Calculated properties

single N-for-O substitution in a low-density model of amorphous InGaZnO₄ at 5.24 g/cm³, on a host O site, original nearest neighbours Zn (1.86 Å), Zn (1.89 Å) and In (2.05 Å) | r2SCAN (remark: a learned potential made the glass; not checked against measurements, and a related check on crystals missed; one site in one model) | (1+/1-) level relative to the valence band maximum 0.53 eV
amorphous multicomponent oxide with In, Ga and Zn cations in a mole ratio of 2:1:3, O atom (bonded to 1 In, 1 Ga and 1 Zn; 3.79 Å from the defect) at interstitial H (charge +1; as a hydroxyl; nearest metals Zn at 2.4 Å, Zn at 2.4 Å, In at 2.7 Å, In at 2.8 Å and In at 2.8 Å) | r2SCAN (remark: not checked against measurements; a learned potential made the glass; without the cell's charged background, about 0.2 eV higher per unit of positive charge; with the core hole its sign may differ) | initial-state O 1s binding energy relative to the average for oxygen in the defect-free film -0.65 eV | initial-state O 1s core-level binding energy shift relative to the same atom in the defect-free structure 0.03 eV
gas-phase ion-pair formation e⁻ + GeHMe2 → GeHMe⁺ + CH3⁻ + e⁻ | r2SCAN-D4//ωB97X-D3(BJ) (remark: not checked against measurements) | thermodynamic threshold (T = 0 K) 10.53 eV
adsorbate-free Si(001)-(2x1), band of the symmetric Ge-H stretch of GeH3 bonded to Si (one mode per cell) at the reacting site after the step GeH4(g) → GeH3* + H* (at the two atoms of one dimer (bare Si and bare Si)), 2.4 nm² surface cell | r2SCAN+rVV10 (remark: the product may have lower forms) | harmonic vibrational frequency 2119 cm^-1 | Morse estimate of the anharmonic vibrational wave number 2041 cm^-1 | harmonic vibrational frequency upon H-to-D isotopic substitution 1502 cm^-1
Mo (110), bare, reaction Hf(NMe2)4 → C8H23HfN4* + H* (by C-H scission; Hf(NMe2)4 = tetrakis(dimethylamido)hafnium) at a full inhibitor layer of butanal (bound by butanal → C4H7O* + ½ H2; 5.9 per nm²), in-plane cell area 1.54 nm², pressure of the gas 10 Pa | transition-state theory on r2SCAN+rVV10 (remark: not checked against measurements; a higher saddle may lie on the way; a product has no bond to the surface, and might desorb; with estimated vibrations) | log10 of the backward rate constant (s⁻¹) at 250 °C -5.3
surface reaction CH₃CHC(O)CCHCHC(ads) + O(ads) → CH₃CC(O)CCHCHC(ads) + OH(ads) on Ir(111) | r2SCAN+rVV10//rev-vdW-DF2 (remark: the same calculation in rev-vdW-DF2 missed its lab check) | E_act vs. separately adsorbed reactants 1.41 eV
amorphous multicomponent oxide with In, Ga and Zn cations in a mole ratio of 2:1:2, In atom (bonded to 5 O; 3.92 Å from the defect) at an O vacancy holding one H (charge -1; as H on metal; the missing O was bonded to 3 In; nearest metals In at 2.1 Å, In at 2.1 Å, In at 2.2 Å, Ga at 3.3 Å and In at 3.3 Å) | LAK on r2SCAN geometries (remark: such values missed their lab check, which had only other elements; a learned potential made the glass; metals trap two of the electrons, and in HSE06 such forms are almost never as stable as charge +1) | quadrupole coupling constant C_Q of ¹¹⁵In 342 MHz
an SnS-type monolayer of SnSe, lowest form kept from a search in a 2×2 cell, on the polar form's lattice, space group Pmn21 | r2SCAN+rVV10 (remark: not checked against measurements; only roughly relaxed, and may have returned to the polar or another known form) | energy relative to the polar phase 0.00 meV per 4-atom cell | magnitude of the electrostatic potential step across it 0.000 V | vertical distance between the topmost and bottommost atoms 2.93 angstrom
tetragonal (P42/nmc) ZrO2 with Gd on 12.5% of the cation sites and Nb on 12.5% of the cation sites, stress-free, one quasi-random Zr24Gd4Nb4O64 cell | r2SCAN (remark: not checked against measurements) | average high-frequency dielectric constant ε_∞ 5.07
a regular Si-O bond near the interface of amorphous SiO2 on amorphous InGaZnO4 (model 2), 0.8 Å into the amorphous SiO2 from interface 2, total charge 0, reaction: Si-O + H2 → Si-H + H-O | RPBE + transition-state theory with a kT/h prefactor (remark: one path at one site in one model; more than one step, with one saddle converged; no saddle lies above both ends; not checked against measurements) | log10(k_f/s⁻¹) with zero-point energy correction at 125 °C -0.2 | log10(k_f/s⁻¹) with zero-point energy correction at 400 °C 5.4
4H-silicon carbide, complex of substitutional boron on the silicon site and a carbon vacancy, 4H polytype, charge 0, spin 1/2, on the hexagonal site of C and the quasi-cubic site of Si, about Cs symmetry, nucleus: Si with 4 C at 1.88 Å, 3.04 Å from the atom with the most spin | r2SCAN on HSE06 geometries (remark: the isotropic part lacks core polarization) | Si-29 contact hyperfine constant -25.7 MHz | silicon-29 dipolar hyperfine coupling constant (A∥ − A_iso)/2 -2.25 MHz
fcc Al(111) / L12 Al3Sc(111) junction, bottom layer first, 4 lower to 1 upper surface cells, strain at most 1.2%, close-packed rows parallel | LAK + Landauer transport (remark: the same calculation in r2SCAN missed its lab check on sharp joins of pure metals; an idealized interface) | area-normalized resistance 0.843 fΩ m² | mean reflection coefficient for electrons arriving from the bottom Al layer 65.1 % | R̄ for electrons incident from the upper Al₃Sc 13.5 % | Landauer conductance per unit area 0.4661 ×10¹⁵ S/m²
Rh adatom (single) on Rh(111), top layer Rh_3Sb in composition | transition-state theory on RPBE with PBEsol's prefactor (remark: not checked against measurements; the added element's arrangement is assumed; only a scale, as the barrier is under 3 kT) | hopping rate per path in the easiest direction at 250 °C 8.9e+10 s⁻¹ | hopping rate per path in the easiest direction at 400 °C 1.7e+11 s⁻¹
cubic copper in Fm3̄m, no. 225, self-supporting film (orientation (110), thickness 2.28 nm), 18 ML, T = 300 K, I ∥ [11̄0], atomic-sphere projection | r2SCAN | layer-resolved ballistic conductance fraction (layer 1 from the top) 5.3 % | layer-resolved ballistic conductance fraction (layer 2 from the top) 5.6 % | layer-resolved ballistic conductance fraction (layer 3 from the top) 5.6 % | layer-resolved ballistic conductance fraction (layer 4 from the top) 5.4 % | layer-resolved ballistic conductance fraction (layer 5 from the top) 5.8 % | layer-resolved ballistic conductance fraction (layer 6 from the top) 5.5 %
nitrided SiO₂/4H-SiC (polar faces), O atom (bonded to 2 Si at 1.64 to 1.67 Å with an angle of 122°; 4.5 Å from the defect's centre; 0.9 Å into the amorphous SiO2 from the interface at the Si face (0001) of 4H-SiC) at an O vacancy (charge 0; 3.0 Å into the amorphous SiO2 from the interface at the Si face (0001) of 4H-SiC) in a stack | r2SCAN ΔSCF on HSE06 geometries (remark: atoms' shifts narrowly missed their lab check; one small model of the interface) | E_B − ⟨E_B⟩ for O 1s (average taken inside the amorphous SiO₂ without the defect) -0.67 eV
Cl substituting for Mo at the coincidence interface of tetragonal MoSi2(110) with N-terminated wurtzite AlN(000-1), one solute atom per 0.71 nm², matched at 4:9 surface cells, rotated by 0.1°, AlN strained by -2.8% and -3.1% | PBEsol (remark: the same calculation in r2SCAN missed its lab check; an idealized interface, with no sites tried inside the AlN; the conductor would break within itself first; the fracture surfaces are metastable) | change in ideal work of separation per segregant atom, Rice-Wang thermodynamic model, segregant on the MoSi₂ fracture surface (negative if embrittling) -5.60 eV